- hexagonal LaPt₅ (P6/mmm), (101̄1)-oriented surface: RPA, on RPBE's structures adsorption energy of CO in the RPA -1.82 eV
- tetragonal PaPd₆Bi (P4/mmm), (001)-oriented surface, sites: 2: RPA, on RPBE's structures adsorption energy of CO in the RPA -0.64 eV
- tetragonal HfTiN₂ (P4/mmm), (110)-oriented surface: RPA, on RPBE's structures adsorption energy of CO in the RPA -0.48 eV
- monoclinic Zr₂Ta₄C₅ (C2/m), (100)-oriented surface, sites: 2: RPA, on RPBE's structures adsorption energy of CO in the RPA -3.99 eV